First-principles data

## lanthanum gold zinc germanide LaAuZn₂Ge (space group I4mm), Pt at the Au position (PtAu), 1 out of 5
PBEsol results
ΔE_sub: -0.56 eV

## rock salt cadmium monosulfide (space group Fm3̄m), Ru at the Cd position (RuCd), 1 out of 27
BLYP results
remark: doubtful: it includes the strain energy of another functional's geometry
ΔE_sub: 1.06 eV

## In2GaBAs4 (space group Pmm2), C substituting for As (next to 2 B), 1 in 16
HSE06 results
remark: doubtful: it includes the strain energy of another functional's geometry
ΔE_sub: 2.10 eV

## Mg2GeO4 (space group Fd-3m), Be substituting for Mg, 1 in 8
PBEsol results
ΔE_sub: 1.41 eV

## MgAl2O4 (space group Cmcm), Ta substituting for Al, 1 in 12
PBEsol results
ΔE_sub: 4.86 eV

## RuIn2 (space group P4/mmm), Cd substituting for In, 1 in 16
r2SCAN+SOC results
ΔE_sub: 0.35 eV

## HfPtSi (space group Pnma), Ga substituting for Si, 1 in 8
TM results
remark: doubtful: the cell isn't fully relaxed
ΔE_sub: 0.87 eV

## Ti₃Co₂Au₃ intermetallic (space group P6̄2m), Cu at the Au position (CuAu), 1 out of 9
HSE06 results
ΔE_sub: 0.38 eV

## MnAu₃Cu₄ intermetallic (space group Pmma), Zn at the Mn position (ZnMn), 1 out of 4
BEEF-vdW results
remark: doubtful: it includes the strain energy of another functional's geometry
ΔE_sub: -0.33 eV

## palladium silver tin antimonide Pd₅Ag₇Sn₃Sb (space group Pm), Zn at the Ag position (ZnAg) (site 6 of 7), 1 out of 14
r2SCAN+SOC results
remark: doubtful: it includes the strain energy of another functional's geometry
ΔE_sub: -0.26 eV

## ilmenite-type ZnTiO3 (space group R-3), Se substituting for Zn, 1 in 8
HSE06 results
remark: doubtful: it includes the strain energy of another functional's geometry
ΔE_sub: 5.16 eV

## BiAs₂S₄ (space group P1), Ge at the Bi position (GeBi) (site 1 of 2), 1 out of 4
HSE06 results
remark: doubtful: it includes the strain energy of another functional's geometry
ΔE_sub: 0.52 eV